At the r2SCAN+rVV10 level, ScBi2S4 (space group R-3m) (on the lattice of ScBi2Se4) shows a mean nearest-neighbor separation of 2.672 Å and a mean bond length between the S site and its 3 nearest neighbours of 2.669 Å.
At the r2SCAN meta-GGA level, CrMn₂Pd (space group No. 225) (lattice parameters set to CrMn₂Ni values) (remark: doubtful) shows a mean nearest-neighbor separation of 2.550 Å and a mean bond length between the Pd site and its 8 nearest neighbours of 2.550 Å.
At the r2SCAN meta-GGA level, Ti₆C (space group No. 162) (lattice parameters set to Sc₆C values) shows a mean nearest-neighbor separation of 2.138 Å and a d_avg (Ti site to first-shell neighbours) of 2.138 Å.
According to r2SCAN+D3(BJ), Ta₄SeS₁₁ (space group No. 6) (under biaxial strain of +2% in the (010) plane, other dimensions fixed) has a mean nearest-neighbor separation of 2.474 Å, a shortest Se–X distance (X in the first shell) of 2.457 Å and a longest Se bond length in the first coordination shell of 2.639 Å.
At the r2SCAN meta-GGA level, CsRbNa2Cd2O4 (space group C2) (+2.4% biaxial strain in the (001) plane, other dimensions held) shows a mean nearest-neighbor separation of 2.443 Å, a shortest Cd–X distance (X in the first shell) of 2.238 Å and a longest Cd bond length in the first coordination shell of 2.268 Å.
At the r2SCAN+rVV10 level, La₃Te₄ (space group No. 166) (lattice parameters set to La₃Se₄ values) shows a mean nearest-neighbor separation of 3.056 Å and a d_avg (Te site to first-shell neighbours) of 3.098 Å.
According to r2SCAN meta-GGA, Pb₂SnTiO₆ (space group No. 225) (under biaxial strain of +2.25% in the (001) plane, other dimensions fixed) has a mean nearest-neighbor separation of 2.169 Å, a shortest O–X distance (X in the first shell) of 1.956 Å and a longest O bond length in the first coordination shell of 2.094 Å.
According to DFT (PBEsol), TiFeIrZn (space group No. 216) (tetrahedral magnetic structure) has a mean nearest-neighbor separation of 2.569 Å.
According to r2SCAN+D3(BJ), titanium diselenide (space group No. 166) (under biaxial strain of +2.4% in the (0001) plane, other dimensions fixed) has a mean nearest-neighbor separation of 2.568 Å, a shortest Se–X distance (X in the first shell) of 2.568 Å and a longest Se bond length in the first coordination shell of 2.568 Å.
At the HSE06 hybrid DFT level, RbNaPb₂Bi₂ (space group No. 156) (lattice parameters set to RbNaPb₂Sb₂ values) shows a mean nearest-neighbor separation of 3.176 Å and a d_avg (Bi site to first-shell neighbours) of 3.113 Å.
According to r2SCAN meta-GGA, CoCu₇ (space group No. 187) (lattice parameters set to Cu₇Ag values) has a mean nearest-neighbor separation of 2.582 Å and a mean bond length between the Co site and its 12 nearest neighbours of 2.590 Å.
At the DFT (PBEsol) level, ScInAl₂N₄ (space group No. 156) (-3% strain along [0001], no Poisson relaxation) shows a mean nearest-neighbor separation of 1.929 Å, a shortest In–X distance (X in the first shell) of 2.064 Å and a longest In bond length in the first coordination shell of 2.171 Å.
At the r2SCAN meta-GGA level, CoCu2Al3 (space group P-3m1) (on the lattice of PtCu2Al3) shows a mean nearest-neighbor separation of 2.518 Å and a mean bond length between the Co site and its 8 nearest neighbours of 2.584 Å.
At the DFT (PBEsol) level, Ca3V2O8 (space group C2) (on the lattice of Sr3V2O8) shows a mean nearest-neighbor separation of 1.881 Å and a d_avg (Ca site to first-shell neighbours) of 2.701 Å.
According to HSE06+D3, HfTeHI (space group R3m) (+4.5% shear strain between [1-100] and [0001]) has a mean nearest-neighbor separation of 2.517 Å, a shortest Hf–X distance (X in the first shell) of 2.145 Å and a longest Hf bond length in the first coordination shell of 2.148 Å.
According to r2SCAN meta-GGA, GaAl₆NAs₆ (space group No. 8) (+2.4% strain along [100], no Poisson relaxation) has a mean nearest-neighbor separation of 2.313 Å, a shortest N–X distance (X in the first shell) of 1.933 Å and a longest N bond length in the first coordination shell of 2.196 Å.
At the r2SCAN meta-GGA level, Ag₄Co₃IrTe₈ (space group No. 166) (under biaxial strain of -3% in the (0001) plane, other dimensions fixed) shows a mean nearest-neighbor separation of 2.557 Å, a shortest Ag–X distance (X in the first shell) of 2.633 Å and a longest Ag bond length in the first coordination shell of 2.651 Å.
According to DFT (PBEsol), NbMnGa (space group No. 107) (lattice parameters set to VMnGa values) has a mean nearest-neighbor separation of 2.463 Å and a mean bond length between the Nb site and its 14 nearest neighbours of 2.702 Å.
At the r2SCAN meta-GGA level, V9O17 (space group P-1) (-0.75% biaxial strain in the (001) plane) (remark: doubtful: the cells may differ in a second way, such as a distortion that only some of them made, so their differences needn't come from the stated change) shows a mean nearest-neighbor separation of 1.849 Å, a shortest O–X distance (X in the first shell) of 1.724 Å and a longest O bond length in the first coordination shell of 2.147 Å.
At the r2SCAN meta-GGA level, WMoPd₄ (space group No. 123) (sheared by +4.5% between the [001] and [110] axes) shows a mean nearest-neighbor separation of 2.701 Å, a shortest Mo–X distance (X in the first shell) of 2.699 Å and a longest Mo bond length in the first coordination shell of 2.783 Å.
According to r2SCAN meta-GGA, orthorhombic barium disilicide (space group No. 62) (under biaxial strain of +3.6% in the (100) plane, other dimensions fixed) has a mean nearest-neighbor separation of 2.753 Å, a shortest Si–X distance (X in the first shell) of 2.402 Å and a longest Si bond length in the first coordination shell of 2.418 Å.
At the r2SCAN meta-GGA level, La₃B₂C₂N₂ (space group No. 12) (under biaxial strain of +1% in the (100) plane, other dimensions fixed) shows a mean nearest-neighbor separation of 1.805 Å, a shortest La–X distance (X in the first shell) of 2.587 Å and a longest La bond length in the first coordination shell of 2.903 Å.
According to r2SCAN meta-GGA, ZnV2Se4 (space group C2/m) (+1.5% biaxial strain in the (001) plane, other dimensions held) has a mean nearest-neighbor separation of 2.513 Å, a shortest Se–X distance (X in the first shell) of 2.457 Å and a longest Se bond length in the first coordination shell of 2.803 Å.
According to r2SCAN meta-GGA, Ir₈Ge (space group No. 139) (lattice parameters set to Ni₈Ge values) has a mean nearest-neighbor separation of 2.456 Å and a mean bond length between the Ir site and its 12 nearest neighbours of 2.479 Å.
According to r2SCAN meta-GGA, Y₅ScGa₂O₂ (space group No. 38) (sheared by +4.5% between the [010] and [100] axes) has a mean nearest-neighbor separation of 2.484 Å, a shortest Y–X distance (X in the first shell) of 2.409 Å and a longest Y bond length in the first coordination shell of 2.487 Å.
At the r2SCAN meta-GGA level, ZrPd₂PtSi₄ (space group No. 6) (lattice parameters set to ZrPd₂NiSi₄ values) shows a mean nearest-neighbor separation of 2.442 Å and a mean bond length between the Pt site and its 6 nearest neighbours of 2.448 Å.
According to r2SCAN meta-GGA, Rb₂NbBr₂I₄ (space group No. 12) (+1.5% strain along [100], no Poisson relaxation) has a mean nearest-neighbor separation of 2.920 Å, a shortest Nb–X distance (X in the first shell) of 2.549 Å and a longest Nb bond length in the first coordination shell of 2.831 Å.
According to DFT (PBEsol), Ba₃ZrTi₂O₉ (space group No. 38) (under biaxial strain of +1% in the (001) plane, other dimensions fixed) has a mean nearest-neighbor separation of 2.144 Å, a shortest Ti–X distance (X in the first shell) of 1.909 Å and a longest Ti bond length in the first coordination shell of 2.075 Å.
According to r2SCAN meta-GGA, V₄W₃ (space group No. 139) (sheared by +3.6% between the [110] and [001] axes) has a mean nearest-neighbor separation of 2.593 Å, a shortest W–X distance (X in the first shell) of 2.572 Å and a longest W bond length in the first coordination shell of 3.134 Å.
At the DFT (PBEsol) level, Ba2TlVO6 (space group R-3) (on the lattice of Ba2TlNbO6) shows a mean nearest-neighbor separation of 2.126 Å and a mean bond length between the V site and its 6 nearest neighbours of 1.909 Å.
According to r2SCAN meta-GGA, MnFe₄Pd₂Ni (space group No. 123) (+2.4% strain along [100], no Poisson relaxation) has a mean nearest-neighbor separation of 2.616 Å, a shortest Ni–X distance (X in the first shell) of 2.528 Å and a longest Ni bond length in the first coordination shell of 2.734 Å.
At the HSE06+D3 level, trigonal selenium (sheared by +3% between the [112̄0] and [0001] axes) shows a mean nearest-neighbor separation of 2.348 Å, a shortest Se–X distance (X in the first shell) of 2.348 Å and a longest Se bond length in the first coordination shell of 2.349 Å.